Calculated properties

compound	symmetry	system	functional	result
K₂Pd₃Se₄	No. 69	neutral missing Se atom, Se-rich	r²SCAN	formation energy 2.06 eV
Bi₂NiO₆	No. 150	-	r2SCAN+U	bulk modulus 136 GPa
Fe₃GaSi₂	No. 191	-	r²SCAN	energy of the cheapest swap of two unlike atoms 0.65 eV
CrB-type TaB	-	(001) surface	r²SCAN	surface energy 3.61 J/m2